1. HgAsP (space group Pna21): HSE06 hybrid DFT theoretical smallest direct gap 1.24 eV
2. MgZnCl4 (space group P21/c): HSE06 hybrid DFT theoretical smallest direct gap 5.97 eV